Calculated properties

DFT (r2SCAN) predicts that 2H-gallium arsenide has a stiffness matrix element C33 of 165.4 GPa and a stiffness matrix element C44 of 38.03 GPa. LDA (VWN) predicts that orthorhombic Ag$_3$Cu$_3$Sn$_2$ (Pmm2) has a N(E) within ~0.2 eV of E$_F$ of 0.285 states/eV per atom. DFT (PBE) predicts that trigonal Cs$_2$BaTiS$_4$ (P-3m1) has a N(E) within ~0.2 eV of E$_F$ of 0.794 states/eV per atom, a DOS spin polarization near E$_F$ of 35.75 % and a largest atomic spin magnetic moment of 0.624 μ_B. SCAN predicts that hexagonal Ni$_2$Sn (P6$_3$/mmc) (at 10 GPa) has a N(E) within ~0.2 eV of E$_F$ of 0.547 states/eV per atom. DFT (PBE) predicts that rhombohedral Zr$_2$V$_3$N$_5$ (R-3m) (-2.25% uniaxial strain along [0001], other dimensions held) has a magnetic moment per atom of 0.00 μ_B/atom. DFT (LDA) gives tetragonal Cu$_2$SiO$_4$ (I-42m) an enthalpy of formation of -1.68 eV per atom. DFT (PBE) gives monoclinic Zn$_4$SSe$_3$ (Pm) an average volume per atom of 22.8 Å^3/atom. MACE-MPA-0 (machine-learned potential) gives SnRuSr2O6 (P4/mcc) a Γ-point frequency of the computational cell's topmost phonon branch of 726.4 cm-1 and a total energy with respect to the I4/m-ordered phase of -4.509 meV atom⁻¹.